DFT results

Within HSE06 (relaxed in HSE06) + transition-state theory with r2SCAN prefactors, interstitial H in amorphous Ga2O3 (180-atom sample no. 6) (remark: a learned potential made the glass; the activation energy is too high, to judge by measurements) is found to have a log10 D (cm²/s) at 100 °C, q = +1 of -22.7, a log10 D (cm²/s) at 200 °C, q = +1 of -18.3, a log10 D (cm²/s) at 300 °C, q = +1 of -15.4 and a log10 D (cm²/s) at 400 °C, q = +1 of -13.3. Within r2SCAN+rVV10, a C atom (in a molecule with no bond to the surface; bonded to H and 2 C; one of 5 alike) of intact adsorbed SiPh(OMe)3 on β-Si3N4(0001) surface with 6.0 NH2 and 6.0 NH groups per nm² (0.67 nm⁻² coverage) is found to have a r(C-H) of 1.08 Å, a bonded C–C distance of 1.39 Å and a vertical distance above the highest heavy atom of the adsorbate-free surface of 4.1 Å. Li on Al's site in α-Al2O3 [R-3c] (charge -1, spin 1/2, about C1 symmetry, nucleus: O with 3 Al at 1.87 to 2.01 Å, with the most spin) was studied in HSE06 hybrid DFT, where its ¹⁷O HFC principal value Aii (lowest in magnitude) equals 69.2 MHz, its principal component of A(¹⁷O) with the second-largest magnitude equals 69.4 MHz, its ¹⁷O HFC principal value Aii (greatest in magnitude) equals -294 MHz and its core contribution to the ¹⁷O Fermi contact term equals 102 MHz. Within rev-vdW-DF2, the reaction MoO2(acac)2* → MoO2(CH3C(O)CHC(CH2)O)(acac)* + H* on Mo(321) precovered with 5.4 Al per nm² (1.67 nm² cell, acac: acetylacetonate) (remark: this method missed its lab check on clean surfaces' barriers; the clean surface was searched harder than the layer) is found to have a change in transition-state energy from the clean surface, with both energies relative to the gas of 0.65 eV. Within rev-vdW-DF2 on r2SCAN+rVV10 geometries, the reaction Si-OH + HBr → Si-Br + H2O of one molecule with one Si-OH bond in amorphous SiO2 network averaging 1/6 OH group per Si atom (model stoichiometry Si36O75H6) (for one reaction site picked to give a low-energy transition state, where O joining 1 H and 1 Si at 125° is displaced from Si bonded to 4 O, breaking a 1.61 Å bond) (remark: the same calculation in r2SCAN+rVV10 missed its lab check on reaction energies; the glass is a bond-switching model) is found to have a ΔEr (free gas + empty glass → reacted glass + free gaseous byproduct, < 0 if favorable) of 0.53 eV. Within r2SCAN meta-GGA, an O vacancy near the Al2O3/Ga-terminated GaAs(001) interface (5.9 Å into the amorphous Al2O3 from interface 2, the lower cation-terminated (001) face of GaAs against Al2O3, at a site bonded to 3 Al) (remark: one site in one model; shallow levels aren't counted; includes a wider rearrangement of the stack; a lower structure may be missing) is found to have a charge state stable throughout the band gap of GaAs of 2 e. Within r2SCAN-D4//ωB97X-D3(BJ), the gas-phase formation of VO(SiHCl2)Cl2 and HCl from VOCl3 and SiH2Cl2 by silylation (remark: not checked against measurements) is found to have a singlet TS enthalpy relative to isolated reactants (T = 298 K) of 154.1 kJ mol⁻¹. The band of the antisymmetric Hf-O stretch of O bonded to three Hf (mixed with the antisymmetric Hf-O stretch of O bonded to two Hf; skeletal bend at Hf bonded to seven O; one mode per cell) at the reacting site after the step HfCl3* → HfCl2* + Cl* (earlier: HfCl4 dissociates at its bond to Cl) on bare monoclinic HfO2(-111) (1.3 nm² cell) was studied in r2SCAN+rVV10 (remark: the product may have lower forms; less sure, as it couples to atoms that were held), where its participation of the named motion in the band equals 46 %. Within r2SCAN+rVV10, the band of the O-H stretch of hydrogen-bonded OH bonded to Si (the higher in wavenumber of 2 such; one mode per cell) at the reacting site after the step Mg-O-H* + Hf(NMe2)4 → Mg-O-Hf(NMe2)3* + HNMe2 (earlier: MgCp2 binds at O-H and loses Cp as CpH, then H2O replaces the grafted group's Cp with OH, releasing CpH) on α-cristobalite SiO2(101) with 4.9 single silanols per nm² (1.6 nm² cell) (remark: the product may have lower forms) is found to have a mean bond length ⟨r⟩ of the stretching bonds of 0.973 Å, a Cartesian IFC between the bonded atoms in the bond direction of 45.4 eV/Å² and a H-bond contact distance between H and O of 2.19 Å. Vacancy-mediated migration of Sn in RhSi (rhodium monosilicide) [Pnma] (Si-site species + V_Si pair, cell setting with b < a < c) was studied in r2SCAN meta-GGA (remark: this method missed its lab check), where its diffusion activation energy at constant vacancy concentration equals 1.08 eV. Within DFT (PBEsol), W_6/ML-WS2 (ML = monolayer) (minimum-energy configuration found, non-reacted with the surface) (remark: the same calculation in r2SCAN+rVV10 missed its lab check; the intact adatom is only metastable; rests on an intact structure that is metastable against reacting with the surface) is found to have a ΔE for detaching one adatom to infinite separation on the surface of 6.13 eV. Ti on Al's site in GaAlSb2 [P-4m2] (an ordered alloy) was studied in HSE06 hybrid DFT (remark: this method missed its lab check), where its most positive stable charge state equals 0.00 e and its minimum stable charge q_min equals -1 e.